With HSE06 on r2SCAN geometries, we obtain for a Zn atom (bonded to 4 O; 3.59 Å from the defect) at an O vacancy holding one H (charge +1; as H on metal; the missing O was bonded to 1 In, 1 Ga and 1 Zn; nearest metals In at 2.1 Å, Zn at 2.4 Å, Ga at 3.3 Å, In at 3.5 Å and Zn at 3.7 Å) in low-density amorphous InGaZnO4 (5.24 g/cm³) (remark: such values missed their lab check; a learned potential made the glass; includes a lasting rearrangement of the glass) a quadrupole coupling C_Q of ⁶⁷Zn of -32.9 MHz.
With LAK on r2SCAN geometries, we obtain for a Zn atom (bonded to 4 O; 3.58 Å from the defect) at an O vacancy (charge 0; the missing O was bonded to 2 In and 1 Ga; nearest metals Ga at 1.5 Å, In at 1.8 Å, In at 2.5 Å, Ga at 3.4 Å and Zn at 3.5 Å) in amorphous mixed oxide of indium, gallium and zinc in the atomic proportions 3:1:2 (remark: such values missed their lab check; a learned potential made the glass; the sign means little, as η is near 1) a quadrupole coupling C_Q of ⁶⁷Zn of 18.7 MHz.
Calculations on a Zn atom (neighbours O at 1.92, 1.94 and 1.94 Å; H at 1.64 Å; nearest metal Zn at 2.68 Å; 1.64 Å from the defect) at an O vacancy holding one H (charge -1; as H on metal; the missing O was bonded to 1 In and 3 Zn; nearest metals Zn at 1.5 Å, Zn at 1.8 Å, In at 2.0 Å, Zn at 2.5 Å and Zn at 3.1 Å) in amorphous ternary oxide containing indium and zinc in a mole ratio of 1 to 3 with LAK on r2SCAN geometries (remark: such values missed their lab check; a learned potential made the glass; it may ionize in a larger cell; metals trap two of the electrons, and in HSE06 such forms are almost never as stable as charge +1; the sign means little, as η is near 1) yield a quadrupole coupling C_Q of ⁶⁷Zn of -14.4 MHz and a field-gradient asymmetry η of 0.96.
With LAK on r2SCAN geometries, we obtain for a Zn atom (bonded to 5 O; 2.49 Å from the defect) at interstitial H (charge +1; as a hydroxyl; nearest metals Zn at 2.5 Å, In at 2.5 Å, In at 2.6 Å, Ga at 2.7 Å and In at 3.1 Å) in amorphous mixed oxide of indium, gallium and zinc in the atomic proportions 2:1:1 (remark: such values missed their lab check; a learned potential made the glass) a quadrupole coupling C_Q of ⁶⁷Zn of 14.0 MHz.
With DFT (r2SCAN), we obtain for a Zn atom (bonded to 5 O at 1.94 to 2.33 Å) in amorphous mixed oxide of indium, gallium and zinc in the atomic proportions 5:1:6 (defect-free, quenched sample 1) (remark: such values missed their lab check; a learned potential made the glass) a quadrupole coupling C_Q of ⁶⁷Zn of -20.4 MHz and a field-gradient asymmetry η of 0.35.
With LAK on r2SCAN geometries, we obtain for a Zn atom (bonded to 4 O; 3.37 Å from the defect) at an O vacancy holding one H (charge +1; as H on metal; the missing O was bonded to 1 Ga and 3 Zn; nearest metals Ga at 1.7 Å, Zn at 1.9 Å, Zn at 2.5 Å, Zn at 2.6 Å and Zn at 3.2 Å) in amorphous mixed oxide of indium, gallium and zinc in the atomic proportions 1:1:4 (remark: such values missed their lab check; a learned potential made the glass; includes a lasting rearrangement of the glass; the sign means little, as η is near 1) a quadrupole coupling C_Q of ⁶⁷Zn of -15.8 MHz.
With LAK on r2SCAN geometries, we obtain for a Zn atom (bonded to 4 O; 3.91 Å from the defect) at an O vacancy holding one H (charge -1; as H on metal; the missing O was bonded to 3 In; nearest metals In at 2.1 Å, In at 2.1 Å, In at 2.3 Å, In at 3.5 Å and Zn at 3.5 Å) in amorphous ternary oxide containing indium and zinc in a mole ratio of 1 to 5 (remark: such values missed their lab check; a learned potential made the glass; it may ionize in a larger cell; metals trap two of the electrons, and in HSE06 such forms are almost never as stable as charge +1) a quadrupole coupling C_Q of ⁶⁷Zn of -18.4 MHz.
Calculations on a Zn atom (bonded to 4 O; 3.85 Å from the defect) at an O vacancy (charge +2; the missing O was bonded to 1 In, 1 Ga and 2 Zn; nearest metals Zn at 2.1 Å, Zn at 2.1 Å, In at 2.4 Å, Ga at 2.6 Å and In at 3.0 Å) in amorphous mixed oxide of indium, gallium and zinc in the atomic proportions 2:1:3 with HSE06 on r2SCAN geometries (remark: such values missed their lab check; a learned potential made the glass) yield a quadrupole coupling C_Q of ⁶⁷Zn of 9.1 MHz.
Calculations on a Zn atom (bonded to 4 O; 2.44 Å from the defect) at interstitial H (charge -1; as a hydroxyl; nearest metals Ga at 2.3 Å, Zn at 2.3 Å, Zn at 2.4 Å, Zn at 2.6 Å and Zn at 2.7 Å) in amorphous Ga-Zn oxide (Ga:Zn = 1:2) with LAK on r2SCAN geometries (remark: such values missed their lab check; a learned potential made the glass; metals trap two of the electrons, and in HSE06 such forms are almost never as stable as charge +1; includes a lasting rearrangement of the glass; the sign means little, as η is near 1) yield a quadrupole coupling C_Q of ⁶⁷Zn of -27.3 MHz.
Calculations on a Zn atom (bonded to 4 O; 3.49 Å from the defect) at an O vacancy (charge 0; the missing O was bonded to 2 In and 2 Ga; nearest metals Ga at 1.5 Å, Ga at 1.9 Å, In at 2.4 Å, In at 2.5 Å and Zn at 3.5 Å) in amorphous mixed oxide of indium, gallium and zinc in the atomic proportions 4:2:3 with HSE06 on r2SCAN geometries (remark: such values missed their lab check; a learned potential made the glass; it may ionize in a larger cell) yield a quadrupole coupling C_Q of ⁶⁷Zn of -23.1 MHz.
With r2SCAN with semicore states, we obtain for a Zn atom (bonded to 4 O at 1.92 to 2.04 Å) in amorphous ternary oxide containing indium and zinc in a mole ratio of 1 to 1 (defect-free, quenched sample 2) (remark: such values missed their lab check; a learned potential made the glass) a quadrupole coupling C_Q of ⁶⁷Zn of 21.8 MHz.
Calculations on a Zn atom (bonded to 4 O; 3.30 Å from the defect) at interstitial H (charge -1; as H on metal; nearest metals Zn at 1.7 Å, Zn at 1.9 Å, Ga at 2.4 Å, Ga at 3.2 Å and Zn at 3.3 Å) in amorphous ternary oxide containing gallium and zinc in a mole ratio of 1 to 1 with HSE06 on r2SCAN geometries (remark: such values missed their lab check; a learned potential made the glass; usually not the lowest form at this charge; the sign means little, as η is near 1) yield a quadrupole coupling C_Q of ⁶⁷Zn of -22.5 MHz.
With DFT (r2SCAN), we obtain for a Zn atom (bonded to 5 O at 1.92 to 2.22 Å) in amorphous In-Ga-Zn oxide (In:Ga:Zn = 1:3:6) (defect-free, quenched sample 2) (remark: such values missed their lab check; a learned potential made the glass) a quadrupole coupling C_Q of ⁶⁷Zn of -14.8 MHz and a field-gradient asymmetry η of 0.69.
With DFT (r2SCAN), we obtain for a Zn atom (bonded to 4 O; 2.77 Å from the defect) at interstitial H (charge -1; as H on metal; nearest metals In at 2.0 Å, In at 2.1 Å, In at 2.3 Å, Zn at 2.8 Å and Ga at 3.4 Å) in amorphous mixed oxide of indium, gallium and zinc in the atomic proportions 5:1:3 (remark: such values missed their lab check; a learned potential made the glass; usually not the lowest form at this charge) a quadrupole coupling C_Q of ⁶⁷Zn of 22.0 MHz and a field-gradient asymmetry η of 0.30.
Calculations on a Zn atom (bonded to 4 O; 3.96 Å from the defect) at an O vacancy (charge 0; the missing O was bonded to 1 In, 1 Ga and 2 Zn; nearest metals Ga at 1.4 Å, Zn at 1.4 Å, In at 2.5 Å, Zn at 2.7 Å and Zn at 3.4 Å) in amorphous In-Ga-Zn oxide (In:Ga:Zn = 1:3:2) with DFT (r2SCAN) (remark: such values missed their lab check; a learned potential made the glass) yield a quadrupole coupling C_Q of ⁶⁷Zn of 21.3 MHz and a field-gradient asymmetry η of 0.83.